Computed values

SevenNet-l3i5 (machine-learned potential) gives Cu$_4$NiTa (No. 216) an incompressibility of 248 GPa.

GGA-PBEsol gives InGaAl3N5 (R3m) an incompressibility of 181 GPa.

HISS predicts that GeO$_8$SiSn$_2$ (No. 119) has an incompressibility of 246 GPa.

GGA-PBEsol predicts that AlAsGaIn$_2$Sb$_3$ (No. 1) has an incompressibility of 50 GPa.

MACE-MPA-0 (machine-learned potential) gives Mn$_3$RuSc$_2$Si$_4$ (No. 21) an incompressibility of 120 GPa.

GGA-PBEsol predicts that Ag$_2$BiNi$_3$ (No. 187) has an incompressibility of 120 GPa.

PET-OMAD-S (machine-learned potential) predicts that Ca$_3$CdRu$_2$Zn$_6$ (No. 160) has an incompressibility of 84 GPa.

PET-OMat-S (machine-learned potential) predicts that CsTe$_2$Y (No. 164) has an incompressibility of 26 GPa.

GGA-PBEsol gives AgMn2GaTe4 (I-42m) an incompressibility of 45 GPa.

r²SCAN predicts that HfK$_2$NbO$_6$ (No. 225) has an incompressibility of 174 GPa.

r²SCAN gives AgPtZn$_2$ (No. 47) an incompressibility of 138 GPa.

GGA-PBEsol gives Cd$_3$STe$_3$Zn (No. 156) an incompressibility of 46 GPa.

PET-OMat-S (machine-learned potential) predicts that Al$_3$Ir$_2$Rh (No. 65) has an incompressibility of 215 GPa.

GGA-PBEsol gives CdZn5SSe5 (Pm) an incompressibility of 64 GPa.

vdW-DF3-opt2 predicts that F$_6$HfKTl (No. 149) has an incompressibility of 22 GPa.

rVV10 gives CoMnNi$_2$Te$_8$ (No. 12) (remark: not the ground state) an incompressibility of 44 GPa.

SevenNet-0 (machine-learned potential) gives AsNb$_2$P$_5$Ta$_2$V$_2$ (No. 8) an incompressibility of 163 GPa.

MACE-MPA-0 (machine-learned potential) predicts that HfIr$_6$Ru (No. 123) has an incompressibility of 325 GPa.

MACE-MPA-0 (machine-learned potential) predicts that CdMg$_3$O$_4$ (No. 12) has an incompressibility of 138 GPa.

HSE gives GaLiMoOs (No. 216) an incompressibility of 213 GPa.

GGA-PBEsol predicts that GaTaTiZn (No. 119) has an incompressibility of 152 GPa.

GGA-PBEsol gives Cu₂In₂SSeTe₂ (C2) an incompressibility of 59 GPa.

GGA-PBEsol predicts that Pb$_7$S$_3$Se$_4$ (No. 160) has an incompressibility of 56 GPa.

GGA-PBEsol gives AuCa$_2$Co$_3$ (No. 166) an incompressibility of 104 GPa.